TS of Sc-N bond scission in Sc(OH)2(H2O)-NHSc(OH)2(H2O) (ScN cluster model) via acid hydrolysis by H3O⁺ in aqueous solution, 3 further explicit waters, etchant at 1 mol/L, hydrolysis; at this point: Sc-N breaks and 2 H transfers
functional: ωB97M-V/SMD//B3LYP-D4
Wiberg bond index (WBI) for the Sc-N bond to the departing group: 0.13
central Sc atomic charge (IAO): 1.37 e
IAO atomic charge on the departing N atom: -1.01 e